Computed values

hydroxylated m-HfO2(-111) with terminal and bridging OH coverages of 2.3 and 2.3 nm⁻², O atom (bonded to C, and to Hf of the surface; O-C 1.27 Å, O-surface Hf 2.26 Å) of intact adsorbed Co(CO)3(NO), coverage 0.76 per nm² | r2SCAN ΔSCF on r2SCAN+rVV10 geometries (remark: not checked against measurements; a bond of the surface opens) | O 1s core-electron binding energy shift (ΔCEBE) relative to O bound to C in an isolated Co(CO)3(NO) molecule: -3.50 eV | initial-state term of ΔEB(O 1s) relative to O attached to C in Co(CO)3(NO) gas: -2.00 eV | final-state effect on the O 1s core-electron binding energy shift from O bonded to C in gaseous Co(CO)3(NO): -1.50 eV
amorphous Ga-Zn-O with Ga:Zn = 1:1, O atom (neighbours Ga at 1.87 Å (which has 3 O), Zn at 1.91 Å (4 O), Zn at 1.96 Å (4 O); 2.74 Å from the defect) at an O vacancy holding one H (charge -1; as H on metal; the missing O was bonded to 2 Ga and 1 Zn; nearest metals Zn at 1.7 Å, Ga at 1.7 Å, Ga at 2.1 Å, Zn at 3.4 Å and Ga at 3.5 Å) | HSE06 ΔSCF on r2SCAN geometries (remark: not checked against measurements; a learned potential made the glass; metals trap two of the electrons; without the cell's charged background, about 0.2 eV higher per unit of positive charge) | O 1s BE shift vs. mean O BE of the defect-free film: -0.88 eV